DFT results

r²SCAN run on Sc5Sn2 in C2/c finished: principal component of the electric field gradient at the tin site = -9.35 ×10²¹ V/m², asymmetry parameter of the electric field gradient at Sn = 0.18
r²SCAN run on Mn3Zn5 in Cmmm finished: ε2 at 0.5 eV excluding the intraband (Drude) term = 63, ε2 at 0.75 eV excluding the intraband (Drude) term = 39, ε2 at 1 eV excluding the intraband (Drude) term = 36, ε2 at 1.25 eV excluding the intraband (Drude) term = 35, ε2 at 1.5 eV excluding the intraband (Drude) term = 29, ε2 at 2 eV excluding the intraband (Drude) term = 23
r²SCAN run on Sr2RhSi in Amm2 finished: CIE L* = 76, a* (CIELAB colour) = 2, b* = -3, CIELAB chroma = 3
r2SCAN+U run on Li6CuF8 in I4/mmm finished: shortest Cu–F bond length = 1.88 Å, shortest Li–F bond length = 1.99 Å
r2SCAN with spin–orbit coupling run on C14H13NO7 in P2_1 finished: spin-orbit-induced spin splitting in the valence band = 0.00 meV, spin splitting of the conduction band = 0.00 meV
r²SCAN run on Cs3AgTe2O8 in P-3m1 finished: 5p-projected electron count per Te site in the occupied bands = 1.4, tellurium 5p band centre (filled states only, valence band top at zero) = -4.31 eV, 2p-projected electron count per O site in the occupied bands = 5.0, oxygen 2p band centre (filled states only, valence band top at zero) = -2.00 eV
r²SCAN run on Mn2CoIr9 in P4/mmm finished: maximum ρλ over the transport axes = 19.5 ×10⁻¹⁶ Ω m²
r²SCAN run on MgHf5Zn6 in Immm finished: average Mg Bader charge = 1.57 e, average Hf Bader charge = 1.07 e, average Zn Bader charge = -1.15 e
r2SCAN+rVV10 run on Ta3SeBr4Cl3 in P3m1 finished: principal component of the electric field gradient at the tantalum site = -17.8 ×10²¹ V/m², asymmetry parameter of the electric field gradient at Ta = 0.15, magnitude of CQ(Ta) = 1363 MHz, highest Ta NQR frequency = 291 MHz, principal component of the electric field gradient at the selenium site = 0.62 ×10²¹ V/m², asymmetry parameter of the electric field gradient at Se = 0.00
r²SCAN run on Hf5ZrN3 in C2/m finished: formation energy per atom = -1.35 eV atom⁻¹
r²SCAN run on Nb5Se4 in I4/m finished: 450 nm reflectance = 48 %, 550 nm reflectance = 49 %, 633 nm reflectance = 53 %, 650 nm reflectance = 53 %
r2SCAN+rVV10 run on Ba2CoIr in R3m finished: ε2 at 3 eV excluding the intraband (Drude) term = 13, ε2 at 5 eV excluding the intraband (Drude) term = 4.1